Au-Ag compound AuAg (Pmmn); PBE+D3(BJ); near-Fermi-level density of states (DOS, window half-width ≈ 0.2 eV) 0.296 states/eV per atom
Co-Cu compound CoCu (P-6m2), (11-20) surface plane, 7.4-Å-thick slab; PBE; near-Fermi-level density of states (DOS, window half-width ≈ 0.2 eV) 1.032 states/eV per atom; spin polarisation of the electronic states near the Fermi level -72.90 %; largest atomic spin magnetic moment 1.792 μ_B
Ni3TeP3Cl3 (R3); LDA; near-Fermi-level density of states (DOS, window half-width ≈ 0.2 eV) 0.640 states/eV per atom
rock-salt HfN (Fm-3m), (001) surface, 6.7 Å film; PBEsol; near-Fermi-level density of states (DOS, window half-width ≈ 0.2 eV) 0.310 states/eV per atom